First-principles data

- hexagonal Pd6SnTe2 [P-62m, no. 189], (10-10) face, 19.3 Å thick film: HSE density of electronic states g(E) within roughly 0.2 eV on either side of the Fermi level 0.358 states/eV per atom
- monoclinic Cs4RhO4 [C2/m, no. 12], (0 1 0) face, 9.9 Å thick film: PBEsol+SOC (remark: doubtful: it includes the strain energy of another functional's geometry) surface formation energy 0.43 J/m^2